Calculated properties

compound; functional; remark; result
CH3CC + O → CH2CC + OH reaction with all species adsorbed on Mo(110); harmonic transition-state theory on rev-vdW-DF2; this method missed its lab check on barriers; "log10 of the forward rate constant in s⁻¹ at 200 °C, per site at unit coverages -4.2; log10 of the forward rate constant in s⁻¹ at 300 °C, per site at unit coverages -1.3; log10 of the forward rate constant in s⁻¹ at 400 °C, per site at unit coverages 0.8; common logarithm of the rate constant of the back reaction in s⁻¹ per site, at 300 °C and unit coverages 9.6"
dissociation of adsorbed CH3CH2C into adsorbed CH3CHC and H on Ru(10-11); harmonic transition-state theory on RPBE//rev-vdW-DF2; -; "lg(k_fwd/s⁻¹) at 200 °C 7.3; lg(k_fwd/s⁻¹) at 300 °C 8.3; lg(k_fwd/s⁻¹) at 400 °C 9.0; common logarithm of the rate constant of the back reaction in s⁻¹ per site, at 300 °C and unit coverages 8.5"